Simulation summary

r2SCAN ΔSCF on r2SCAN+rVV10 geometries predicts that a surface N atom (bonded to H and 2 Si; 0.3 Å below the adsorbate-free surface's top heavy atom) beside reacted C2H6 (split into C2H5 (on Si) and H (on N)) on bare β-Si3N4(0001) (coverage 0.67 per nm²) (remark: its lab check passed, but had no case like this; the surface is metastable, as it has a lower form; other products may be lower) has a core-level N 1s binding energy (from the vacuum level of the adsorbate-free surface, calibrated to one measured line) of 404.23 eV, a core-level N 1s binding-energy shift (relative to the substrate's own line) of 1.59 eV, an initial-state part of the N 1s shift (relative to the substrate's own line) of 1.26 eV and a final-state (screening) part of the N 1s shift (relative to the substrate's own line) of 0.33 eV.